compound & symmetry & method & result \\
\hline
silver nickel fluoride (Ag$_{3}$NiF$_{6}$) & P2$_{1}$/c & r2SCAN+U & band gap pressure coefficient 10.7 meV/GPa; calculated band-gap deformation potential dE_g/d ln V -0.81 eV; calculated a$_{V}$ (lowest direct gap) -0.74 eV; relative change in magnetic moment per unit volumetric strain, (dM/M)/(dV/V) 0.10; bulk modulus (K) 75.8 GPa \\
thallium actinium scandium telluride (Tl$_{3}$AcSc$_{2}$Te$_{6}$) & C2/m & r2SCAN+rVV10 & Tl 6s orbital occupancy per atom 1.9; barycentre of the filled part of the Tl 6s band referenced to the valence band edge E$_{v}$ -5.49 eV; Tl 6p orbital occupancy per atom 1.1; Sc 3d orbital occupancy per atom 1.6; barycentre of the filled part of the Sc 3d band referenced to the valence band edge E$_{v}$ -2.62 eV; Ac 6d orbital occupancy per atom 1.9 \\
Tl2UZr2Se6 & C2/m & r2SCAN+rVV10 & heat of formation -1.3 eV atom⁻¹ \\
KNa$_{2}$PSe$_{4}$ & P$\bar{4}$2$_{1}$c & r2SCAN+rVV10 & shortest P–Se distance 2.22 Å; shortest Na–Se distance 2.90 Å; shortest K–Se distance 3.34 Å \\
LiNbSeS & P$\bar{3}$m1 & DFT-r2SCAN & m*$_{DOS}$ (electrons) 2.1 m₀; effective density of states in the conduction band at 300 K 7.5e+19 cm⁻³; energy of the next conduction band above the lowest one 0.47 eV; effective hole mass 0.63 m₀; DOS effective mass m*$_{DOS}$ (holes) 0.62 m₀; N$_{V}$ (300 K) 1.2e+19 cm⁻³ \\
Sr$_{2}$Ga$_{2}$F$_{10}$·H$_{2}$O & Cmce & DFT-r2SCAN & energy above hull (E$_{hull}$) 0.0 meV per atom; E$_{coh}$ 4.59 eV atom⁻¹; crystal density 4.26 g/cm³ \\
ZrMn$_{5}$Al intermetallic & Pnma & DFT-r2SCAN & μ$_{0M}$ 0.23 T; spin polarization at the Fermi level -18 % \\
potassium lead fluoride (K$_{2}$PbF$_{6}$) & P$\bar{3}$m1 & DFT-r2SCAN & principal component of the electric field gradient at the potassium site -1.16 ×10²¹ V/m²; K-site field-gradient asymmetry parameter 0.00; K quadrupolar coupling constant C$_{Q}$ (absolute value) 1.69 MHz; highest nuclear quadrupole resonance frequency of potassium 0.844 MHz; principal component of the electric field gradient at the lead site 11.9 ×10²¹ V/m²; Pb-site field-gradient asymmetry parameter 0.00 \\
C$_{32}$H$_{30}$Fe$_{2}$N$_{4}$O$_{2}$ & P$\bar{1}$ & r2SCAN with spin–orbit coupling & VB spin splitting 0.00 meV; VB spin-splitting coefficient α 0.00 eV Å; spin splitting Δ$_{CB}$ 0.00 meV; conduction band spin splitting parameter α$_{c}$ 0.00 eV Å \\
La5SnTe4 & I4/m & r2SCAN+rVV10 & ⟨V$_{Bader}$⟩(La) 24.9 Å³; ⟨V$_{Bader}$⟩(Sn) 45.0 Å³; ⟨V$_{Bader}$⟩(Te) 43.1 Å³ \\
thulium cobalt silicide (TmCoSi) & Pnma & DFT-r2SCAN & modulus of rigidity 70.4 GPa; E-modulus 175 GPa; Poisson coefficient 0.24; crystal density 8.85 g/cm³; bulk modulus (K) 112 GPa; universal elastic anisotropy index 0.66 \\
TiCuSn2 & P4/nmm & DFT-r2SCAN & absorptive part of the interband relative permittivity at 0.5 eV 45; absorptive part of the interband relative permittivity at 0.75 eV 30; absorptive part of the interband relative permittivity at 1 eV 23; absorptive part of the interband relative permittivity at 1.25 eV 31; absorptive part of the interband relative permittivity at 1.5 eV 31; absorptive part of the interband relative permittivity at 2 eV 28 \\
cubic double perovskite Ba$_{2}$GdNbO$_{6}$ & - & DFT-r2SCAN & net magnetization 0.7 Bohr magnetons per atom \\
manganese palladium arsenide (MnPd$_{7}$As$_{2}$) & I4/mmm & DFT-r2SCAN & absorptive part of the interband relative permittivity at 3 eV 12; absorptive part of the interband relative permittivity at 5 eV 5.7 \\
rhodium indium telluride (Rh$_{2}$InTe) & P2$_{1}$/c & DFT-r2SCAN & principal component of the electric field gradient at the indium site -7.67 ×10²¹ V/m²; In-site field-gradient asymmetry parameter 0.97; In quadrupolar coupling constant C$_{Q}$ (absolute value) 143 MHz; highest nuclear quadrupole resonance frequency of indium 22.0 MHz; principal component of the electric field gradient at the tellurium site -10.8 ×10²¹ V/m²; Te-site field-gradient asymmetry parameter 0.34 \\
Ca2Ni2GaC & Immm & DFT-r2SCAN & shortest Ni–C distance 1.76 Å; shortest Ni–Ga distance 2.37 Å; shortest Ca–C distance 2.60 Å \\
SrFeOSe & Cmc2$_{1}$ & DFT-r2SCAN & a-axis hole mass m$_{h}$,a 5.5 m₀; effective mass of holes in the b direction 50 m₀ \\
sodium magnesium sulfide (Na$_{2}$MgS$_{2}$) & Ibam & DFT-r2SCAN & electron effective mass m$_{e}$* along the c direction 0.29 m₀; electron effective mass m$_{e}$* along the a direction 0.30 m₀; effective electron mass in the b direction 0.34 m₀ \\
BaSrCuGa intermetallic & R3m & r2SCAN+rVV10 & lightness (L*) 84; a* value -3; CIELAB yellow-blue coordinate b* 8; C*$_{ab}$ 8 \\
sodium tungsten fluoride (Na$_{3}$WF$_{8}$) & C2/c & r2SCAN+U & CBM effective mass 11.00 m₀ \\
SrCaMgSbP & Cmc2$_{1}$ & r2SCAN+rVV10 & cell volume per atom 28 Å^3/atom \\
AlAsTe & P2$_{1}$3 & DFT-r2SCAN & m*$_{DOS}$ (electrons) 0.81 m₀; effective density of states in the conduction band at 300 K 1.8e+19 cm⁻³; energy of the next conduction band above the lowest one 0.00 eV; effective hole mass 0.34 m₀; DOS effective mass m*$_{DOS}$ (holes) 2.0 m₀; N$_{V}$ (300 K) 6.9e+19 cm⁻³ \\
FrTl5F6 & C2/m & r2SCAN shifted to the HSE06 gap & optical absorption edge at 1 μm⁻¹ (direct transitions only) 4.22 eV; calculated absorption edge offset above E$_{g}$ 0.21 eV; optical absorption edge at 10 μm⁻¹ (direct transitions only) 4.32 eV; optical absorption coefficient for vertical transitions at a wavelength of 589 nm 0.00 per μm; photovoltaic efficiency limit of a 0.5 μm film from direct optical transitions 0.0 % \\
Zr$_{3}$Ni$_{4}$Sb$_{2}$As$_{2}$ & I$\bar{4}$2m & DFT-r2SCAN & energy above hull (E$_{hull}$) 70 meV per atom; E$_{coh}$ 4.97 eV atom⁻¹; crystal density 7.25 g/cm³; formation enthalpy with spin-orbit coupling -0.740 eV atom⁻¹ \\